Calculated properties

compound  system  method  remark  result
bare TiN(100)  reaction RuCpEt(CO)2 → Ru(C5H5)(CO)2* + Et* (RuCpEt(CO)2 = dicarbonyl(cyclopentadienyl)(ethyl)ruthenium), 1.16 nm² cell, gas at 10 Pa  transition-state theory on rev-vdW-DF2//r2SCAN+rVV10  this method missed its lab check on sticking probabilities; a structure isn't fully relaxed  Arrhenius activation energy of the reaction from the adsorbed state at 250 °C 1.23 eV; log10 of the rate constant from the adsorbed state in s⁻¹ at 250 °C 3.4; log kb (base 10, backward reaction, s⁻¹) at 250 °C -2.6; log10 of the reactive uptake coefficient at 250 °C -4.0
amorphous SiO2 with 4.1 OH per nm²  reaction Co(CO)3(NO) → Co(CO)2(NO)* + CO at a full inhibitor layer of (dimethylamino)trimethylsilane (bound by SiMe3(NMe2) + H* → SiC3H9* + C2H7N; 2.8 per nm²), less one molecule per cell,, 1.45 nm² cell, gas at 10 Pa  transition-state theory on optB88-vdW//r2SCAN+rVV10  not checked against measurements; from a constrained structure, not a true saddle; one patch of a glass that a learned potential made; the slab has a lower form; with estimated vibrations  Arrhenius activation energy of the reaction from the adsorbed state at 250 °C 1.44 eV; log10 of the rate constant from the adsorbed state in s⁻¹ at 250 °C -0.3; log kb (base 10, backward reaction, s⁻¹) at 250 °C 10.5; log10 of the reactive uptake coefficient at 250 °C -11.2
W(110), with half a layer of O in threefold hollows (2×1)  reaction Ru(tmm)(CO)3 → Ru(tmm)(CO)2* + CO* (Ru(tmm)(CO)3 = tricarbonyl(trimethylenemethane)ruthenium) at a full inhibitor layer of (dimethylamino)trimethylsilane (bound by SiMe3(NMe2) → SiC3H9* + C2H6N*; 1.2 per nm²), less one molecule per cell,, 1.70 nm² cell, gas at 10 Pa  transition-state theory on r2SCAN+rVV10  not checked against measurements; from a constrained structure, not a true saddle; other bonds change too; the top may be a constrained point on the way into the layer; with estimated vibrations  Arrhenius activation energy of the reaction from the adsorbed state at 250 °C 0.42 eV; log10(ν / s⁻¹) of the reaction out of the adsorbed state at 250 °C 12.1; log10 of the rate constant from the adsorbed state in s⁻¹ at 250 °C 8.0; log kb (base 10, backward reaction, s⁻¹) at 250 °C 9.1; log₁₀ of the forward reaction rate per surface site (s⁻¹) at 250 °C, back reaction ignored 1.1
amorphous HfO2 film surface with an areal OH density of 6.7/nm²  reaction O-H* + Hf(NO3)4 → O-Hf(NO3)3* + HNO3 at a full inhibitor layer of (dimethylamino)trimethylsilane (bound by SiMe3(NMe2) + H* → SiC3H9* + C2H7N; 2.5 per nm²), less one molecule per cell,, 1.19 nm² cell, gas at 10 Pa  transition-state theory on ωB97M-V//r2SCAN+rVV10  not checked against measurements; from a constrained structure, not a true saddle; one patch of a glass that a learned potential made; the true top may be higher; with estimated vibrations  Arrhenius activation energy of the reaction from the adsorbed state at 250 °C 1.60 eV; log10 of the rate constant from the adsorbed state in s⁻¹ at 250 °C -1.5; log10 of the reactive uptake coefficient at 250 °C -0.4
bare Cu(111)  reaction Ir(MeCp)(chd) → C12H14Ir* + H* (by C-H scission; Ir(MeCp)(chd) = (1,3-cyclohexadiene)(methylcyclopentadienyl)iridium), 0.88 nm² cell, gas at 10 Pa  transition-state theory on rev-vdW-DF2//r2SCAN+rVV10  this method missed its lab check on sticking probabilities; with estimated vibrations  Arrhenius activation energy of the reaction from the adsorbed state at 250 °C 0.94 eV; log10 of the rate constant from the adsorbed state in s⁻¹ at 250 °C 3.4; log kb (base 10, backward reaction, s⁻¹) at 250 °C 5.9; log10 of the reactive uptake coefficient at 250 °C -8.3
bare Ru(0001)  reaction Ru(EtCp)2 → C14H17Ru* + H* (by C-H scission; Ru(EtCp)2 = bis(ethylcyclopentadienyl)ruthenium) at a full inhibitor layer of imidazole (bound by imidazole → C3H3N2* + ½ H2; 4.4 per nm²), 1.57 nm² cell, gas at 10 Pa  transition-state theory on optB88-vdW//r2SCAN+rVV10  not checked against measurements; the inhibitors move aside, over an unknown barrier; the top may be a constrained point on the way into the layer; with estimated vibrations  Arrhenius activation energy of the reaction from the adsorbed state at 250 °C 1.70 eV; log10 of the rate constant from the adsorbed state in s⁻¹ at 250 °C -3.6; log kb (base 10, backward reaction, s⁻¹) at 250 °C 9.3; log10 of the reactive uptake coefficient at 250 °C -13.7